Calculated properties

the reaction NbH* → Nb* + H* on Si-terminated NbSi2(10-12) | rev-vdW-DF2 | stretched Nb-H bond length in the TS geometry (bond breaking) 2.67 Å | ν$_{imag}$ of the transition state (magnitude, slab frozen) 318 cm-1 | q$_{Bader}$(ads) at the TS 0.06 e | ZPE correction to E$_{a}$,fwd -0.04 eV
the gas-phase dissociative ionization e⁻ + La(vinyl)Cl2 → LaCl2 + C2H3⁺ + 2 e⁻ | CCSD(T)//ωB97X-D3(BJ) (remark: not checked against measurements) | thermochemical threshold at 0 K 12.07 eV
aqueous cleavage of the Si-O bond of Si((CH2)3NH2)(OH)2-OSiH3 (a cluster model of a low-k film or a silane's monolayer) by water, 3 further explicit waters, in pure water, associative path | LC-ωPBE-D3(BJ)/SMD//B3LYP-D4 (remark: this method missed its lab check; the change with temperature is unreliable) | log10(k$_{Eyring}$/s⁻¹) per bond at 80 °C in pure water 1.0 | log10(k$_{Eyring}$/s⁻¹) per bond at 160 °C in pure water 1.5
Si–N bond-breaking reaction between OH⁻ and a cluster mimicking silicon nitride (Si(NH$_{2}$)(OH)$_{2}$-NH$_{2}$) under aqueous conditions, 3 further explicit waters, etchant at 1 mol/L, associative path | PBE0-D3(BJ)/SMD//B3LYP-D4 (remark: this method missed its lab check; in ωB97M-V/SMD it lies below a neighboring minimum, so is no barrier from that side) | Gibbs free energy of TS5 (H transfer) relative to the separated reactants at 25 °C 9.0 kJ/mol | free energy of the sixth transition state (Si-N bond breaking) relative to the isolated reactants at 25 °C 10.5 kJ/mol
TaCl$_{5}$ on clean RuAl(110), coverage 1.00 per nm², reacted: split into TaCl4 (on Al and Ru) and Cl (on Al and Ru), 1 Ta-Cl bond opened | vdW-DF2 (remark: the same calculation in r2SCAN+rVV10 missed its lab check; other products may be lower) | reactive adsorption energy relative to the gas-phase molecule (negative = exothermic) -2.35 eV
Al(CH3CH(CH2)CH3)2(CH3) adsorbed on Al-terminated Al3Ta(110) | rev-vdW-DF2 (remark: this method missed its lab check; a bond is so stretched that an adsorbate may be little more than its pieces) | adsorbate binding energy (negative = attractive) -1.51 eV | E$_{f}$ [reference phases: Al(s), CH$_{4}$(g), H$_{2}$(g)] 4.37 eV
CH$_{3}$NH$_{2}$_ad → CH$_{2}$NH$_{2}$_ad + H_ad on the (010) facet of ScSi terminated by both Sc and Si (axis lengths c < a < b) | harmonic transition-state theory on rev-vdW-DF2 (remark: this method missed its lab check on barriers) | log10 of the reverse reaction rate per site in s⁻¹ at unit coverages and 300 °C 3.1 | log10 of the fraction of gas-phase collisions with the surface that lead to reaction at 300 °C -3.2
the reaction H2O* → OH* + H* on Ni-terminated δ-Ni2Si(100) (axes b < a < c) | r2SCAN+rVV10//rev-vdW-DF2 (remark: not checked against measurements) | reaction energy with each species adsorbed separately -0.33 eV
clean amorphous HfO$_{2}$ surface, reaction Hf* + Hhfac(g) → Hf(hfac)* + H* (on O) at a top Hf atom (originally bonded to 5 O), 1.19 nm² cell | HSE06-D3(BJ)//r2SCAN+rVV10 (remark: not checked against measurements; one patch of a glass that a learned potential made) | ΔE$_{uptake}$ of the ligand -3.37 eV
InGaZnO$_{4}$ with an amorphous structure, In atom (neighbours O at 2.08, 2.09, 2.13, 2.26 and 2.27 Å; nearest metal Zn at 3.10 Å; 2.35 Å from the defect) at an O vacancy (charge +1; the missing O was bonded to 3 In and 1 Zn; nearest metals In at 2.1 Å, In at 2.3 Å, In at 2.4 Å, Zn at 2.4 Å and Zn at 3.0 Å) | r²SCAN (remark: a learned potential made the glass; it may ionize in a larger cell; this form is never the stable one in HSE06) | s contribution to the local spin moment in the PAW sphere 0.012 electrons | p-orbital spin population in the atom's PAW sphere 0.002 electrons | spin-up minus spin-down d occupation in the atom's PAW sphere 0.001 electrons
gas-phase reaction Zr(OEt)4 + H2S → Zr(OEt)3(SH) + EtOH | ωB97M-V//PBE0-D3(BJ) (remark: not checked against measurements) | ΔrH(298 K) 37.8 kJ/mol | ΔG$_{r}$ at 298 K and 1 bar 28 kJ/mol | ΔG$_{r}$ at 500 K and 1 bar 19 kJ/mol | ΔG$_{r}$ at 700 K and 1 bar 10 kJ/mol
GaN, Cd–vacancy complex (Cd$_\text{Ga}$–V$_\text{N}$), net spin 1 μB at charge +1 and 0 μB at charge 0 | HSE06 (remark: one charge is never the lowest (negative U)) | mass-weighted lattice relaxation ΔQ between the +1 and 0 charge states 3.45 amu^½ Å | maximum displacement of any atom between the q = +1 and q = 0 geometries 0.21 Å